r2SCAN gives MgSn$_{3}$S$_{4}$ (R$\bar{3}$m, no. 166) an energy of formation of -0.66 eV per atom.

HSE06 gives InSb4Te7 (P-3m1) (remark: doubtful: it includes the strain energy of another functional's geometry) an energy of formation of -0.15 eV per atom.